Computed values

We ran DFT (PBE) on the (001) surface of ScAlO3 [C2/m] (5.8 Å film) and found that its valence band maximum below the vacuum level is 6.50 eV.